First-principles data

With r²SCAN+U, we obtain for FeLi₄O₄ (space group P1̄) a formation energy from the elements of -1.86 eV/atom.

With DFT (r2SCAN), we obtain for Sn₄Au₃RhLa₂ (space group P4̄m2) a formation energy from the elements of -0.67 eV/atom.

With r²SCAN+U, we obtain for CeRbCs₂F₆ (space group P2₁/c) a formation energy from the elements of -3.54 eV/atom.

With DFT (r2SCAN), we obtain for Zn₄ZrCa₃ (space group P4/mmm) a formation energy from the elements of -0.22 eV/atom.

Calculations on NpHgK₂S₄ (space group P2/m) with r²SCAN+rVV10 yield a formation energy from the elements of -1.33 eV/atom.

Calculations on RbNiMnS3 (space group P21/m) with DFT (r2SCAN) yield a formation energy from the elements of -0.91 eV/atom.

Calculations on ScZr2AlC (space group P4/mmm) with DFT (r2SCAN) yield a formation energy from the elements of -0.65 eV/atom.

With DFT (r2SCAN), we obtain for Rh₅MoV₄ (space group P4/mmm) a formation energy from the elements of -0.36 eV/atom.